crystal; case; theory; remark; result
adsorbed SiHBr3 on ZrSi2(021) (axes c < a < b) with Si termination; -; rev-vdW-DF2; this method missed its lab check; "energy of adsorption (negative = exothermic) -0.49 eV; formation energy E_f with respect to gaseous HBr, SiH4 and H2 -2.79 eV"
Si2Cl6 adsorbate on the Si-terminated (011) surface of PtSi (axis setting b < a < c) precovered with 5.1 F atoms per nm²; in-plane cell area 1.58 nm²; rev-vdW-DF2; this method missed its lab check on clean surfaces; "energy of adsorption (negative = exothermic) -0.42 eV; change in adsorbate binding energy from the clean surface (positive = weakened, negative = strengthened) 0.09 eV"
NH3(ads) on (Al,Co)-terminated CoAl(110) with Al(CH3)(ads) already present at 6.6 nm⁻²; in-plane cell area 0.91 nm²; RPBE//rev-vdW-DF2; the same calculation in rev-vdW-DF2 missed its lab check on clean surfaces; "energy of adsorption (negative = exothermic) 0.34 eV; change in adsorbate binding energy from the clean surface (positive = weakened, negative = strengthened) 0.84 eV"
HfCp(NMe2)3 adsorbed on Si(111), with one Cl on each top Si atom; intact molecule, surface coverage 0.87 nm^-2; RPBE-D3//r2SCAN+rVV10; "not checked against measurements; the gap nearly closes, so it's sensitive to the cell and method"; adsorption energy, defined as E(adsorbate/surface) − E(surface) − E(free adsorbate) -0.57 eV
dimethylaminotrimethylsilane adsorbed on the bare (110) surface of GaP; intact molecule, surface coverage 0.80 nm^-2; HSE06-D3//r2SCAN+rVV10; the same calculation in r2SCAN+rVV10 missed its lab check; adsorption energy, defined as E(adsorbate/surface) − E(surface) − E(free adsorbate) -1.23 eV
SiMe4 adsorbed on bare GaAs(110); coverage 0.74 per nm², intact; HSE06-D3//r2SCAN+rVV10; the same calculation in r2SCAN+rVV10 missed its lab check; adsorption energy, defined as E(adsorbate/surface) − E(surface) − E(free adsorbate) -0.63 eV
MoF6 adsorbed on hydroxylated m-HfO2(001), 7.6 bridging OH nm⁻²; intact molecule, surface coverage 0.95 nm^-2; ωB97M-V//r2SCAN+rVV10; "not checked against measurements; at best metastable, as a reacted form is lower in r2SCAN+rVV10"; adsorption energy, defined as E(adsorbate/surface) − E(surface) − E(free adsorbate) -1.63 eV
aniline adsorbed on α-quartz SiO2(0001) with 9.7 F per nm²; intact molecule, surface coverage 0.70 nm^-2; RPBE-D3//r2SCAN+rVV10; not checked against measurements; adsorption energy, defined as E(adsorbate/surface) − E(surface) − E(free adsorbate) -0.42 eV
IrCl(CO)3 adsorbed on Si-terminated IrSi(011) (axes b < a < c) precovered with 19.1 Ir per nm²; 1.57 nm² cell; rev-vdW-DF2; "this method missed its lab check on clean surfaces; an adsorbed state may be short-lived; it may split as it lands"; energy of adsorption (negative = exothermic) -3.57 eV
Zn(C2H5)2 adsorbed on the Rh(111) surface with 1.9 preadsorbed acetylacetonate ligands per nm²; 1.57 nm² cell, acac: acetylacetonate; optB88-vdW//rev-vdW-DF2; "the same calculation in rev-vdW-DF2 missed its lab check on clean surfaces; an adsorbed state may be short-lived; only a state on top of the layer, and a chemisorbed one may have been missed; it may split as it lands"; energy of adsorption (negative = exothermic) -0.58 eV
AlH2(N(CH3)2) adsorbed on Al/Cu-terminated θ-CuAl2(101); -; rev-vdW-DF2; this method missed its lab check; "energy of adsorption (negative = exothermic) -1.99 eV; ΔE_form (ref. Al(s), CH4(g), NH3(g), H2(g)) 0.38 eV"
Mo(CO)6 on hydroxylated β-phase Ga2O3(010), 5.8 terminal and 5.8 bridging OH per nm²; intact molecule, surface coverage 0.73 nm^-2; ωB97M-V//r2SCAN+rVV10; not checked against measurements; adsorption energy, defined as E(adsorbate/surface) − E(surface) − E(free adsorbate) -0.78 eV
AlEt3 adsorbed on W(110), with half a layer of O in threefold hollows (2×1); intact molecule, surface coverage 0.88 nm^-2; rev-vdW-DF2; "not checked against measurements; counts from the monomer, though the vapour can be largely dimers; at best metastable, as a reacted form is lower in r2SCAN+rVV10"; adsorption energy, defined as E(adsorbate/surface) − E(surface) − E(free adsorbate) -1.31 eV
Hf(NMe2)4 adsorbed on fluorinated hexagonal La2O3(0001), with 15.0 F per nm²; intact molecule, surface coverage 0.83 nm^-2; r2SCAN+rVV10; "not checked against measurements; one of several forms of this termination; the surface is metastable, as it has a lower form"; adsorption energy, defined as E(adsorbate/surface) − E(surface) − E(free adsorbate) -1.98 eV
CH3CCH on Ir(100); -; r2SCAN+rVV10//rev-vdW-DF2; the same calculation in rev-vdW-DF2 missed its lab check; "energy of adsorption (negative = exothermic) -4.03 eV; E_f (vs. CH4(g), H2(g)) 1.28 eV"
trisilylamine adsorbed on a free monolayer of WSe2; intact molecule, surface coverage 0.66 nm^-2; r2SCAN+rVV10; not checked against measurements; adsorption energy, defined as E(adsorbate/surface) − E(surface) − E(free adsorbate) -0.45 eV
Mo(CO)6 on chlorinated r-TiO2(110) with terminal and bridging Cl densities of 2.6 and 2.6 nm⁻²; intact molecule, surface coverage 0.87 nm^-2; ωB97M-V//r2SCAN+rVV10; "not checked against measurements; depends on the slab's thickness"; adsorption energy, defined as E(adsorbate/surface) − E(surface) − E(free adsorbate) -0.96 eV
surface-bound Al(CH3CH(CH2)CH3)3 on NiAl(100) with aluminum termination; -; r2SCAN+rVV10//rev-vdW-DF2; "the same calculation in rev-vdW-DF2 missed its lab check; some starts fell apart, so it may be short-lived"; "energy of adsorption (negative = exothermic) -1.91 eV; formation energy E_f with respect to solid aluminum and gaseous CH4 and H2 6.86 eV"
SiH2I2 on NiSi2(111) with Si termination and an I precoverage of 6.1 per nm²; in-plane cell area 1.15 nm²; RPBE//rev-vdW-DF2; the same calculation in rev-vdW-DF2 missed its lab check on clean surfaces; "energy of adsorption (negative = exothermic) 0.40 eV; change in adsorbate binding energy from the clean surface (positive = weakened, negative = strengthened) 0.15 eV"
AlH3(N(CH3)3) adsorbed on Al/Sc-terminated Al3Sc(111) precovered with 3.0 (Cp) per nm²; 2.03 nm² cell; RPBE//rev-vdW-DF2; "the same calculation in rev-vdW-DF2 missed its lab check on clean surfaces; the surface itself rearranges; may include a further rebuilding of the surface"; energy of adsorption (negative = exothermic) -0.02 eV
Si3H8 adsorbed on the CO-precovered Si-terminated CoSi2(111) surface (3.6 CO/nm²); in-plane cell area 1.12 nm²; optB88-vdW//rev-vdW-DF2; the same calculation in rev-vdW-DF2 missed its lab check on clean surfaces; "energy of adsorption (negative = exothermic) -0.65 eV; change in adsorbate binding energy from the clean surface (positive = weakened, negative = strengthened) -0.02 eV"
N2H4 adsorbed on Mo(321) precovered with 1.2 PhEt per nm²; 1.67 nm² cell, PhEt: ethylbenzene; rev-vdW-DF2; this method missed its lab check on clean surfaces; energy of adsorption (negative = exothermic) -1.71 eV
Br2 adsorbed on the clean m-ZrO2(-111) surface; intact molecule, surface coverage 0.75 nm^-2; ωB97M-V//r2SCAN+rVV10; "not checked against measurements; at best metastable, as a reacted form is lower in r2SCAN+rVV10"; adsorption energy, defined as E(adsorbate/surface) − E(surface) − E(free adsorbate) -0.64 eV
AlH(CH3)F adsorbed on RuAl(110) exposing both Al and Ru atoms; -; rev-vdW-DF2; "this method missed its lab check; some starts fell apart, so it may be short-lived"; "energy of adsorption (negative = exothermic) -2.78 eV; ΔE_form (ref. Al(s), CH4(g), HF(g), H2(g)) -3.06 eV"
Cl adatom on Al/Rh-terminated RhAl(110) pre-dosed with Al(CH3) at 6.9 nm⁻²; in-plane cell area 1.01 nm²; RPBE//rev-vdW-DF2; "the same calculation in rev-vdW-DF2 missed its lab check on clean surfaces; the layer rearranges into a higher form than its reference, and a lower one may exist"; "energy of adsorption (negative = exothermic) -2.07 eV; change in adsorbate binding energy from the clean surface (positive = weakened, negative = strengthened) 0.94 eV"
SiH3Cl on Ni-terminated δ-Ni2Si(100) (b < a < c setting) with 13.4 Si nm⁻² preadsorbed; in-plane cell area 1.05 nm²; optB88-vdW//rev-vdW-DF2; the same calculation in rev-vdW-DF2 missed its lab check on clean surfaces; energy of adsorption (negative = exothermic) -0.46 eV
NH2 adsorbed on Ge(111), with one H on each top Ge atom; coverage 0.80 per nm², intact; r2SCAN+rVV10; "not checked against measurements; at best metastable, as a reacted form is lower in r2SCAN+rVV10; a bond of the surface opens"; adsorption energy, defined as E(adsorbate/surface) − E(surface) − E(free adsorbate) -0.80 eV
SiH3(NiPr2) adsorbed on Si0.5Ge0.5(100) with OH on the Si and H on the Ge of each dimer, on alternate sides of the row; intact molecule, surface coverage 0.82 nm^-2; HSE06-D3//r2SCAN+rVV10; "not checked against measurements; one random arrangement of the alloy"; adsorption energy, defined as E(adsorbate/surface) − E(surface) − E(free adsorbate) -0.81 eV
acetic acid adsorbed on AlN(10-10), with one OH on each top Al and one H on each top N; coverage 1.08 per nm², intact; ωB97M-V//r2SCAN+rVV10; "not checked against measurements; the surface is metastable, as it has a lower form"; adsorption energy, defined as E(adsorbate/surface) − E(surface) − E(free adsorbate) -0.84 eV
Ru(acac)2(CO)2 adsorbed on Ru(0001) precovered with 7.5 O per nm²; 1.59 nm² cell, acac: acetylacetonate; optB88-vdW//rev-vdW-DF2; the same calculation in rev-vdW-DF2 missed its lab check on clean surfaces; "energy of adsorption (negative = exothermic) -1.96 eV; change in adsorbate binding energy from the clean surface (positive = weakened, negative = strengthened) 0.80 eV"
CoCp2 adsorbed on bare β-Si3N4(0001); intact molecule, surface coverage 0.67 nm^-2; RPBE-D3//r2SCAN+rVV10; "not checked against measurements; partly dissociated, with a bond stretched by over 18%; the surface is metastable, as it has a lower form"; adsorption energy, defined as E(adsorbate/surface) − E(surface) − E(free adsorbate) -3.64 eV
TaCl5 on the wurtzite ZnO (10-10) surface, bare; intact molecule, surface coverage 0.75 nm^-2; RPBE-D3//r2SCAN+rVV10; "not checked against measurements; at best metastable, as a reacted form is lower in r2SCAN+rVV10; a bond of the surface opens"; adsorption energy, defined as E(adsorbate/surface) − E(surface) − E(free adsorbate) -3.34 eV